Relaxed structures from a DFT study of a neutral Al atom on Si's site in clean Si(001)-2×1, with its top layer of As

They can include metastable forms and reference structures, such as a clean host or a free molecule. Learned potentials proposed many of the starting structures, and made any amorphous part.

A slab (AlAs16H32Si207, net moment 1 μB), relaxed in r2SCAN+rVV10 with the first 64 atoms held:
256
Lattice="15.3748 0 0 0 15.3748 0 0 0 32.5" pbc="T T F"
H 1.133 1.922 6
H 2.711 1.922 6
H 4.977 1.922 6
H 6.554 1.922 6
H 8.82 1.922 6
H 10.398 1.922 6
H 12.664 1.922 6
H 14.242 1.922 6
H 1.133 5.766 6
H 2.711 5.766 6
H 4.977 5.766 6
H 6.554 5.766 6
H 8.82 5.766 6
H 10.398 5.766 6
H 12.664 5.766 6
H 14.242 5.766 6
H 1.133 9.609 6
H 2.711 9.609 6
H 4.977 9.609 6
H 6.554 9.609 6
H 8.82 9.609 6
H 10.398 9.609 6
H 12.664 9.609 6
H 14.242 9.609 6
H 1.133 13.453 6
H 2.711 13.453 6
H 4.977 13.453 6
H 6.554 13.453 6
H 8.82 13.453 6
H 10.398 13.453 6
H 12.664 13.453 6
H 14.242 13.453 6
Si 0 1.922 6.968
Si 3.844 1.922 6.968
Si 7.687 1.922 6.968
Si 11.531 1.922 6.968
Si 0 5.766 6.968
Si 3.844 5.766 6.968
Si 7.687 5.766 6.968
Si 11.531 5.766 6.968
Si 0 9.609 6.968
Si 3.844 9.609 6.968
Si 7.687 9.609 6.968
Si 11.531 9.609 6.968
Si 0 13.453 6.968
Si 3.844 13.453 6.968
Si 7.687 13.453 6.968
Si 11.531 13.453 6.968
Si 0 0 8.327
Si 3.844 0 8.327
Si 7.687 0 8.327
Si 11.531 0 8.327
Si 0 3.844 8.327
Si 3.844 3.844 8.327
Si 7.687 3.844 8.327
Si 11.531 3.844 8.327
Si 0 7.687 8.327
Si 3.844 7.687 8.327
Si 7.687 7.687 8.327
Si 11.531 7.687 8.327
Si 0 11.531 8.327
Si 3.844 11.531 8.327
Si 7.687 11.531 8.327
Si 11.531 11.531 8.327
Si 1.922 0 9.681
Si 5.766 0 9.688
Si 9.609 0 9.68
Si 13.453 0 9.689
Si 1.922 3.844 9.68
Si 5.766 3.844 9.688
Si 9.609 3.844 9.68
Si 13.453 3.844 9.688
Si 1.922 7.687 9.68
Si 5.766 7.687 9.688
Si 9.609 7.687 9.68
Si 13.453 7.687 9.689
Si 1.922 11.531 9.681
Si 5.766 11.531 9.688
Si 9.609 11.531 9.68
Si 13.453 11.531 9.688
Si 1.922 1.922 11.035
Si 9.609 1.922 11.034
Si 1.922 5.765 11.035
Si 9.609 5.766 11.035
Si 1.922 9.609 11.036
Si 9.609 9.609 11.035
Si 1.923 13.453 11.036
Si 5.766 13.453 11.05
Si 9.609 13.453 11.034
Si 13.452 13.453 11.05
Si 5.766 1.922 11.05
Si 13.453 1.922 11.051
Si 5.766 5.766 11.05
Si 13.452 5.766 11.051
Si 5.766 9.609 11.05
Si 13.453 9.609 11.051
Si 0.009 1.923 12.401
Si 3.836 1.923 12.401
Si 7.697 1.923 12.401
Si 11.521 1.923 12.401
Si 0.009 5.765 12.401
Si 3.835 5.766 12.402
Si 7.697 5.765 12.402
Si 11.521 5.766 12.401
Si 0.009 9.608 12.402
Si 3.836 9.608 12.402
Si 7.697 9.608 12.402
Si 11.521 9.608 12.402
Si 0.008 13.453 12.4
Si 3.836 13.453 12.402
Si 7.697 13.453 12.401
Si 11.52 13.453 12.401
Si 0.014 0 13.758
Si 3.832 0.001 13.759
Si 7.702 0.001 13.76
Si 11.515 0.001 13.759
Si 0.014 3.844 13.762
Si 3.831 3.844 13.761
Si 7.702 3.844 13.762
Si 11.515 3.844 13.761
Si 0.014 7.686 13.761
Si 3.831 7.687 13.761
Si 7.702 7.687 13.762
Si 11.515 7.687 13.761
Si 0.015 11.531 13.759
Si 3.832 11.53 13.76
Si 7.702 11.531 13.76
Si 11.515 11.531 13.76
Si 5.768 0.002 15.091
Si 9.608 0.003 15.15
Si 13.451 0.002 15.087
Si 1.923 3.844 15.149
Si 5.767 3.845 15.092
Si 13.451 3.846 15.09
Si 1.923 7.686 15.149
Si 5.767 7.686 15.092
Si 13.451 7.685 15.09
Si 1.924 11.531 15.146
Si 5.768 11.53 15.092
Si 13.452 11.531 15.086
Si 1.923 15.373 15.144
Si 9.608 3.845 15.152
Si 9.609 7.686 15.152
Si 9.608 11.53 15.15
Si 5.768 1.924 16.439
Si 13.45 1.924 16.435
Si 5.766 5.765 16.442
Si 13.451 5.765 16.441
Si 5.768 9.607 16.439
Si 13.453 9.609 16.433
Si 5.769 13.454 16.435
Si 13.458 13.454 16.43
Si 1.921 1.918 16.515
Si 9.606 1.924 16.524
Si 1.924 5.765 16.522
Si 9.607 5.766 16.526
Si 1.923 9.61 16.516
Si 9.607 9.607 16.523
Si 1.929 13.453 16.518
Si 9.61 13.454 16.519
Si 3.884 1.917 17.831
Si 7.642 1.93 17.847
Si 11.572 1.927 17.84
Si 15.329 1.92 17.83
Si 3.889 5.763 17.842
Si 7.642 5.765 17.847
Si 11.571 5.765 17.846
Si 15.331 5.765 17.837
Si 3.887 9.608 17.834
Si 7.643 9.602 17.845
Si 11.577 9.608 17.835
Si 15.331 9.61 17.831
Si 3.895 13.453 17.839
Si 7.645 13.455 17.838
Si 11.58 13.457 17.828
Si 15.337 13.454 17.829
Si 3.915 0.001 19.198
Si 7.626 0.003 19.198
Si 11.602 0.001 19.189
Si 3.902 3.832 19.192
Si 7.614 3.85 19.215
Si 11.587 3.847 19.21
Si 15.306 3.838 19.19
Si 3.909 7.691 19.196
Si 7.617 7.682 19.213
Si 11.597 7.69 19.202
Si 15.309 7.69 19.191
Si 3.915 11.528 19.195
Si 7.626 11.531 19.193
Si 11.607 11.534 19.183
Si 15.321 11.533 19.187
Si 15.319 15.373 19.189
Si 1.928 -0.001 20.421
Si 9.618 0.008 20.416
Si 1.914 3.837 20.415
Si 1.918 7.689 20.417
Si 9.608 7.685 20.439
Si 1.929 11.531 20.42
Si 9.621 11.543 20.405
Si 9.598 3.861 20.452
Si 5.772 0.004 20.689
Si 13.463 -0.001 20.671
Si 5.744 3.845 20.69
Si 13.455 3.842 20.684
Si 5.753 7.669 20.695
Si 13.458 7.685 20.684
Si 5.772 11.526 20.685
Si 13.466 11.537 20.669
Si 1.929 1.92 21.725
Si 9.621 1.923 21.732
Si 1.881 5.762 21.71
Si 1.931 9.609 21.722
Si 9.64 9.625 21.71
Si 1.931 13.452 21.724
Si 9.624 13.458 21.713
Si 9.644 5.785 21.763
Si 5.782 1.925 22.108
Si 13.468 1.914 22.084
Si 5.701 5.755 22.107
Si 13.462 5.763 22.097
Si 5.771 9.6 22.096
Si 13.479 9.619 22.077
Si 5.772 13.45 22.091
Si 13.467 13.454 22.083
Si 0.183 1.916 23.249
Si 11.38 1.908 23.246
Si 3.613 5.758 23.225
Si 0.188 9.613 23.249
Si 11.392 9.641 23.234
Si 7.889 9.668 23.243
Si 0.186 13.453 23.25
Si 7.878 13.45 23.237
Si 11.371 13.46 23.238
Si 3.673 1.922 23.253
Si 7.89 1.881 23.279
Si 0.165 5.762 23.253
Si 11.395 5.75 23.271
Si 3.672 9.607 23.255
Si 3.675 13.452 23.253
Al 7.793 5.639 23.391
As 8.482 7.745 24.546
As 3.203 -0.001 24.68
As 0.635 3.838 24.678
As 3.184 3.848 24.67
As 10.97 3.81 24.696
As 0.638 7.688 24.673
As 3.187 7.676 24.667
As 10.97 7.722 24.664
As 0.651 11.532 24.679
As 3.204 11.53 24.68
As 10.913 11.546 24.672
As 8.359 11.558 24.674
As 8.346 15.334 24.676
As 0.651 15.372 24.679
As 10.903 15.366 24.678
As 8.444 3.689 24.764

A slab (AlAs16H32Si207, net moment 1 μB), relaxed in r2SCAN+rVV10 with the first 64 atoms held:
256
Lattice="15.3748 0 0 0 15.3748 0 0 0 32.5" pbc="T T F"
H 1.133 1.922 6
H 2.711 1.922 6
H 4.977 1.922 6
H 6.554 1.922 6
H 8.82 1.922 6
H 10.398 1.922 6
H 12.664 1.922 6
H 14.242 1.922 6
H 1.133 5.766 6
H 2.711 5.766 6
H 4.977 5.766 6
H 6.554 5.766 6
H 8.82 5.766 6
H 10.398 5.766 6
H 12.664 5.766 6
H 14.242 5.766 6
H 1.133 9.609 6
H 2.711 9.609 6
H 4.977 9.609 6
H 6.554 9.609 6
H 8.82 9.609 6
H 10.398 9.609 6
H 12.664 9.609 6
H 14.242 9.609 6
H 1.133 13.453 6
H 2.711 13.453 6
H 4.977 13.453 6
H 6.554 13.453 6
H 8.82 13.453 6
H 10.398 13.453 6
H 12.664 13.453 6
H 14.242 13.453 6
Si 0 1.922 6.968
Si 3.844 1.922 6.968
Si 7.687 1.922 6.968
Si 11.531 1.922 6.968
Si 0 5.766 6.968
Si 3.844 5.766 6.968
Si 7.687 5.766 6.968
Si 11.531 5.766 6.968
Si 0 9.609 6.968
Si 3.844 9.609 6.968
Si 7.687 9.609 6.968
Si 11.531 9.609 6.968
Si 0 13.453 6.968
Si 3.844 13.453 6.968
Si 7.687 13.453 6.968
Si 11.531 13.453 6.968
Si 0 0 8.327
Si 3.844 0 8.327
Si 7.687 0 8.327
Si 11.531 0 8.327
Si 0 3.844 8.327
Si 3.844 3.844 8.327
Si 7.687 3.844 8.327
Si 11.531 3.844 8.327
Si 0 7.687 8.327
Si 3.844 7.687 8.327
Si 7.687 7.687 8.327
Si 11.531 7.687 8.327
Si 0 11.531 8.327
Si 3.844 11.531 8.327
Si 7.687 11.531 8.327
Si 11.531 11.531 8.327
Si 1.922 0 9.681
Si 5.766 0 9.688
Si 9.609 0 9.68
Si 13.453 0.001 9.688
Si 1.922 3.844 9.68
Si 5.766 3.844 9.688
Si 9.609 3.844 9.68
Si 13.453 3.844 9.689
Si 1.922 7.687 9.68
Si 5.766 7.687 9.688
Si 9.609 7.687 9.68
Si 13.453 7.687 9.688
Si 1.922 11.531 9.68
Si 5.766 11.531 9.689
Si 9.609 11.531 9.68
Si 13.453 11.531 9.689
Si 1.922 1.922 11.036
Si 9.609 1.922 11.035
Si 1.922 5.765 11.035
Si 9.609 5.766 11.035
Si 1.923 9.608 11.035
Si 9.609 9.609 11.034
Si 1.923 13.453 11.036
Si 5.766 13.453 11.05
Si 9.609 13.453 11.034
Si 13.452 13.453 11.05
Si 5.766 1.922 11.05
Si 13.453 1.922 11.051
Si 5.766 5.766 11.05
Si 13.452 5.766 11.051
Si 5.766 9.609 11.05
Si 13.453 9.609 11.051
Si 0.009 1.923 12.402
Si 3.836 1.923 12.401
Si 7.697 1.923 12.402
Si 11.521 1.923 12.401
Si 0.009 5.766 12.401
Si 3.835 5.766 12.401
Si 7.697 5.766 12.402
Si 11.521 5.766 12.401
Si 0.009 9.608 12.401
Si 3.836 9.608 12.401
Si 7.697 9.608 12.402
Si 11.521 9.608 12.401
Si 0.008 13.453 12.4
Si 3.836 13.453 12.401
Si 7.697 13.453 12.401
Si 11.52 13.453 12.401
Si 0.015 0 13.759
Si 3.833 0.001 13.76
Si 7.702 0.001 13.76
Si 11.515 0.001 13.76
Si 0.014 3.845 13.761
Si 3.831 3.845 13.761
Si 7.702 3.845 13.762
Si 11.515 3.845 13.761
Si 0.014 7.686 13.761
Si 3.831 7.687 13.761
Si 7.702 7.687 13.762
Si 11.515 7.687 13.761
Si 0.014 11.53 13.758
Si 3.832 11.53 13.759
Si 7.702 11.53 13.76
Si 11.515 11.531 13.759
Si 1.924 0 15.146
Si 5.768 0.002 15.091
Si 13.452 0 15.086
Si 1.923 3.846 15.149
Si 5.767 3.845 15.092
Si 13.451 3.846 15.09
Si 1.923 7.687 15.149
Si 5.767 7.686 15.092
Si 13.451 7.686 15.09
Si 1.923 11.533 15.145
Si 5.768 11.529 15.09
Si 13.451 11.529 15.086
Si 9.608 0.002 15.151
Si 9.609 3.845 15.152
Si 9.608 7.686 15.152
Si 9.608 11.529 15.15
Si 5.768 1.924 16.438
Si 13.454 1.922 16.432
Si 5.766 5.766 16.441
Si 13.451 5.766 16.441
Si 5.767 9.608 16.439
Si 13.45 9.607 16.435
Si 5.769 13.452 16.435
Si 13.458 13.452 16.429
Si 1.923 1.921 16.516
Si 9.607 1.924 16.524
Si 1.924 5.766 16.522
Si 9.607 5.766 16.526
Si 1.921 9.613 16.515
Si 9.606 9.607 16.525
Si 1.93 13.453 16.518
Si 9.61 13.452 16.519
Si 3.888 1.923 17.834
Si 7.643 1.93 17.845
Si 11.577 1.923 17.835
Si 15.331 1.921 17.831
Si 3.889 5.768 17.842
Si 7.642 5.766 17.846
Si 11.571 5.766 17.846
Si 15.331 5.767 17.837
Si 3.885 9.614 17.831
Si 7.641 9.602 17.846
Si 11.572 9.604 17.84
Si 15.329 9.611 17.83
Si 11.581 13.449 17.828
Si 3.896 13.453 17.839
Si 7.644 13.451 17.837
Si 15.337 13.452 17.828
Si 3.916 0.003 19.195
Si 7.626 0.001 19.194
Si 3.909 3.84 19.196
Si 7.616 3.849 19.213
Si 11.597 3.842 19.203
Si 15.309 3.84 19.191
Si 3.903 7.699 19.192
Si 7.614 7.682 19.215
Si 11.589 7.685 19.21
Si 15.306 7.693 19.191
Si 3.916 11.531 19.198
Si 7.626 11.529 19.198
Si 11.602 11.53 19.189
Si 15.319 11.533 19.188
Si 11.608 15.372 19.183
Si 15.321 15.373 19.187
Si 1.929 0 20.42
Si 1.918 3.842 20.416
Si 9.607 3.846 20.438
Si 1.915 7.694 20.415
Si 1.928 11.532 20.42
Si 9.618 11.524 20.415
Si 9.621 15.364 20.405
Si 9.597 7.671 20.451
Si 5.773 0.005 20.685
Si 13.459 3.846 20.685
Si 5.753 3.862 20.696
Si 5.744 7.685 20.69
Si 13.456 7.688 20.686
Si 5.773 11.527 20.69
Si 13.463 11.533 20.671
Si 13.466 15.369 20.67
Si 1.932 1.922 21.722
Si 9.641 1.907 21.711
Si 1.882 5.769 21.71
Si 1.929 9.612 21.724
Si 9.622 9.61 21.73
Si 9.624 13.448 21.712
Si 1.932 13.454 21.724
Si 9.649 5.747 21.76
Si 5.773 1.932 22.097
Si 13.478 1.912 22.079
Si 5.703 5.776 22.108
Si 13.462 5.768 22.099
Si 5.782 9.606 22.108
Si 13.468 9.618 22.085
Si 5.773 13.456 22.091
Si 13.467 13.451 22.084
Si 0.189 1.918 23.249
Si 7.891 1.864 23.242
Si 11.391 1.891 23.236
Si 3.615 5.772 23.224
Si 0.184 9.615 23.249
Si 11.38 9.625 23.245
Si 11.37 13.446 23.239
Si 0.187 13.453 23.249
Si 7.879 13.456 23.236
Si 3.672 1.925 23.255
Si 0.166 5.769 23.253
Si 11.395 5.778 23.274
Si 3.673 9.61 23.253
Si 7.89 9.651 23.277
Si 3.676 13.454 23.253
Al 7.796 5.883 23.39
As 8.48 3.782 24.554
As 0.652 -0.001 24.679
As 3.204 0.001 24.68
As 0.639 3.843 24.674
As 10.97 3.808 24.669
As 3.188 3.856 24.666
As 0.636 7.693 24.677
As 3.185 7.684 24.669
As 10.97 7.722 24.696
As 0.651 11.534 24.679
As 3.204 11.532 24.679
As 10.903 11.541 24.678
As 8.346 11.572 24.676
As 8.359 15.347 24.673
As 10.913 15.36 24.673
As 8.445 7.839 24.755

A slab (AlAs16H32Si207, net moment 1 μB), relaxed in r2SCAN+rVV10 with the first 64 atoms held:
256
Lattice="15.3748 0 0 0 15.3748 0 0 0 32.5" pbc="T T F"
H 1.133 1.922 6
H 2.711 1.922 6
H 4.977 1.922 6
H 6.554 1.922 6
H 8.82 1.922 6
H 10.398 1.922 6
H 12.664 1.922 6
H 14.242 1.922 6
H 1.133 5.766 6
H 2.711 5.766 6
H 4.977 5.766 6
H 6.554 5.766 6
H 8.82 5.766 6
H 10.398 5.766 6
H 12.664 5.766 6
H 14.242 5.766 6
H 1.133 9.609 6
H 2.711 9.609 6
H 4.977 9.609 6
H 6.554 9.609 6
H 8.82 9.609 6
H 10.398 9.609 6
H 12.664 9.609 6
H 14.242 9.609 6
H 1.133 13.453 6
H 2.711 13.453 6
H 4.977 13.453 6
H 6.554 13.453 6
H 8.82 13.453 6
H 10.398 13.453 6
H 12.664 13.453 6
H 14.242 13.453 6
Si 0 1.922 6.968
Si 3.844 1.922 6.968
Si 7.687 1.922 6.968
Si 11.531 1.922 6.968
Si 0 5.766 6.968
Si 3.844 5.766 6.968
Si 7.687 5.766 6.968
Si 11.531 5.766 6.968
Si 0 9.609 6.968
Si 3.844 9.609 6.968
Si 7.687 9.609 6.968
Si 11.531 9.609 6.968
Si 0 13.453 6.968
Si 3.844 13.453 6.968
Si 7.687 13.453 6.968
Si 11.531 13.453 6.968
Si 0 0 8.327
Si 3.844 0 8.327
Si 7.687 0 8.327
Si 11.531 0 8.327
Si 0 3.844 8.327
Si 3.844 3.844 8.327
Si 7.687 3.844 8.327
Si 11.531 3.844 8.327
Si 0 7.687 8.327
Si 3.844 7.687 8.327
Si 7.687 7.687 8.327
Si 11.531 7.687 8.327
Si 0 11.531 8.327
Si 3.844 11.531 8.327
Si 7.687 11.531 8.327
Si 11.531 11.531 8.327
Si 1.922 0 9.681
Si 5.766 0 9.688
Si 9.609 0 9.68
Si 13.453 0 9.688
Si 1.922 3.844 9.68
Si 5.766 3.844 9.688
Si 9.609 3.844 9.68
Si 13.453 3.844 9.688
Si 1.922 7.687 9.68
Si 5.766 7.687 9.688
Si 9.609 7.687 9.68
Si 13.453 7.687 9.688
Si 1.922 11.531 9.681
Si 5.766 11.531 9.688
Si 9.609 11.531 9.68
Si 13.453 11.531 9.688
Si 1.922 1.922 11.036
Si 9.609 1.922 11.035
Si 1.922 5.765 11.035
Si 9.609 5.766 11.035
Si 1.922 9.608 11.035
Si 9.609 9.609 11.035
Si 1.922 13.453 11.036
Si 5.766 13.453 11.05
Si 9.609 13.453 11.034
Si 13.452 13.453 11.05
Si 5.766 1.922 11.05
Si 13.453 1.922 11.051
Si 5.766 5.766 11.05
Si 13.452 5.766 11.051
Si 5.766 9.609 11.05
Si 13.453 9.609 11.051
Si 0.009 1.923 12.402
Si 3.836 1.923 12.401
Si 7.697 1.923 12.402
Si 11.521 1.923 12.401
Si 0.009 5.765 12.401
Si 3.835 5.766 12.401
Si 7.697 5.766 12.402
Si 11.521 5.766 12.401
Si 0.009 9.608 12.402
Si 3.836 9.608 12.401
Si 7.697 9.608 12.402
Si 11.521 9.608 12.401
Si 0.007 13.453 12.4
Si 3.836 13.453 12.401
Si 7.697 13.453 12.401
Si 11.52 13.453 12.401
Si 0.015 0 13.759
Si 3.833 0.001 13.76
Si 7.702 0.001 13.76
Si 11.515 0.001 13.759
Si 0.014 3.845 13.762
Si 3.831 3.845 13.761
Si 7.702 3.844 13.762
Si 11.515 3.845 13.761
Si 0.014 7.686 13.762
Si 3.831 7.687 13.761
Si 7.702 7.687 13.762
Si 11.515 7.687 13.761
Si 0.014 11.531 13.759
Si 3.832 11.53 13.76
Si 7.702 11.531 13.76
Si 11.515 11.531 13.76
Si 1.924 -0.001 15.145
Si 5.768 0.002 15.091
Si 13.451 0.001 15.086
Si 1.923 3.845 15.149
Si 5.767 3.845 15.092
Si 13.451 3.846 15.091
Si 1.923 7.686 15.149
Si 5.767 7.686 15.092
Si 13.451 7.686 15.091
Si 1.924 11.532 15.145
Si 5.768 11.529 15.091
Si 13.451 11.53 15.086
Si 9.608 0.002 15.15
Si 9.609 3.845 15.152
Si 9.609 7.686 15.152
Si 9.608 11.529 15.15
Si 5.768 1.924 16.439
Si 13.452 1.923 16.434
Si 5.766 5.766 16.441
Si 13.451 5.766 16.442
Si 5.768 9.607 16.439
Si 13.451 9.608 16.434
Si 5.769 13.453 16.435
Si 13.458 13.453 16.429
Si 1.922 1.92 16.515
Si 9.607 1.924 16.524
Si 1.924 5.766 16.522
Si 9.607 5.766 16.526
Si 1.922 9.611 16.515
Si 9.606 9.607 16.524
Si 1.93 13.453 16.517
Si 9.61 13.453 16.519
Si 3.886 1.92 17.833
Si 7.643 1.93 17.846
Si 11.574 1.925 17.838
Si 15.331 1.92 17.83
Si 3.889 5.766 17.842
Si 7.642 5.766 17.847
Si 11.57 5.766 17.847
Si 15.331 5.766 17.837
Si 3.886 9.611 17.833
Si 7.642 9.602 17.846
Si 11.574 9.606 17.838
Si 15.33 9.611 17.83
Si 3.895 13.453 17.839
Si 7.644 13.453 17.837
Si 11.58 13.453 17.827
Si 15.337 13.453 17.828
Si 3.916 0.002 19.196
Si 7.627 0.002 19.196
Si 11.605 -0.001 19.186
Si 3.906 3.836 19.194
Si 7.616 3.85 19.214
Si 11.593 3.844 19.206
Si 15.308 3.839 19.19
Si 3.906 7.695 19.194
Si 7.616 7.682 19.214
Si 11.593 7.687 19.206
Si 15.308 7.692 19.191
Si 3.915 11.529 19.196
Si 7.626 11.53 19.195
Si 11.605 11.533 19.187
Si 15.32 11.533 19.187
Si 15.321 15.373 19.188
Si 1.929 0 20.42
Si 1.917 3.84 20.416
Si 9.602 3.853 20.446
Si 1.917 7.692 20.416
Si 9.602 7.678 20.446
Si 1.928 11.532 20.42
Si 9.619 11.533 20.41
Si 9.62 15.372 20.41
Si 5.773 0.004 20.687
Si 13.458 3.844 20.684
Si 5.749 3.854 20.693
Si 5.748 7.678 20.693
Si 13.458 7.687 20.685
Si 5.773 11.527 20.687
Si 13.464 11.535 20.67
Si 13.465 15.371 20.67
Si 1.931 1.921 21.723
Si 9.631 1.914 21.72
Si 1.882 5.766 21.71
Si 1.931 9.611 21.723
Si 9.631 9.618 21.721
Si 1.932 13.453 21.724
Si 9.624 13.453 21.713
Si 9.652 5.765 21.76
Si 5.778 1.929 22.102
Si 13.474 1.913 22.081
Si 5.703 5.766 22.107
Si 13.463 5.766 22.098
Si 5.778 9.603 22.102
Si 13.473 9.618 22.081
Si 5.773 13.453 22.091
Si 13.467 13.453 22.084
Si 0.186 1.917 23.249
Si 11.386 1.899 23.239
Si 3.614 5.766 23.223
Si 0.186 9.615 23.249
Si 11.385 9.633 23.239
Si 0.187 13.453 23.249
Si 7.879 13.454 23.237
Si 11.37 13.453 23.239
Si 3.674 1.923 23.254
Si 7.892 1.875 23.26
Si 0.167 5.766 23.252
Si 11.398 5.766 23.273
Si 3.673 9.609 23.253
Si 7.891 9.656 23.262
Si 3.676 13.452 23.252
Al 7.794 5.769 23.395
As 3.205 0 24.68
As 8.462 3.739 24.658
As 0.637 3.841 24.675
As 10.971 3.809 24.68
As 3.186 3.852 24.667
As 0.638 7.691 24.674
As 3.187 7.68 24.667
As 10.971 7.722 24.68
As 8.461 7.795 24.664
As 0.651 11.534 24.679
As 3.204 11.531 24.679
As 10.908 11.543 24.675
As 8.352 11.565 24.675
As 8.353 15.343 24.674
As 0.652 15.373 24.678
As 10.909 15.363 24.675
